Simulation summary

C<sub>10</sub>H<sub>14</sub>B<sub>2</sub>CdCl<sub>4</sub>N<sub>2</sub>O<sub>4</sub> (#2) was studied in r²SCAN + spin-orbit coupling, where its valence-band spin splitting equals 0.00 meV, its valence-band spin-splitting coefficient α equals 0.00 eV Å, its spin splitting Δ<sub>CB</sub> equals 0.00 meV and its conduction-band spin-splitting coefficient α equals 0.00 eV Å.

Within DFT (r2SCAN), V<sub>6</sub>MnFe (#200) is found to have an enthalpy of formation of -0.06 eV/atom.

Sr<sub>3</sub>Ge<sub>2</sub>As<sub>4</sub> (#15) was studied in r²SCAN+rVV10, where its electron effective mass equals 0.52 m_0.

RbCeNiS3 (Cmcm) was studied in r²SCAN+rVV10 shifted to the HSE06 gap, where its long-wavelength refractive index equals 2.63, its high-frequency dielectric constant ε<sub>∞</sub> equals 6.93, its refractive index at a wavelength of 589 nm equals 3.13, its optical birefringence (λ → ∞) equals 0.636, its birefringence Δn at 589 nm equals 1.214 and its direct absorption edge (α = 1 μm⁻¹) equals 1.66 eV.

Within r²SCAN+rVV10 shifted to the HSE06 gap, InIrCl<sub>6</sub> (#5) is found to have a direct absorption edge (α = 1 μm⁻¹) of 3.96 eV, a computed energy difference ΔE (absorption onset minus band gap) of 0.26 eV, a direct absorption edge (α = 10 μm⁻¹) of 4.10 eV, an α at 589 nm (direct transitions only) of 0.00 per μm and an ideal PCE at 0.5 μm absorber thickness (direct transitions only) of 0.1 %.

Within r²SCAN+rVV10, Rb<sub>12</sub>KO<sub>7</sub> (#148) is found to have a D(E<sub>F</sub>) of 0.50 per eV per atom.

Ba2Co2ClF7 (P21/m) was studied in hybrid DFT (HSE06), where its largest unsigned sphere-projected magnetic moment among cobalt sites equals 2.62 μ_B.

LaCrOSe<sub>2</sub> (#12) was studied in DFT (r2SCAN), where its volume per atom equals 19.2 Å3/atom.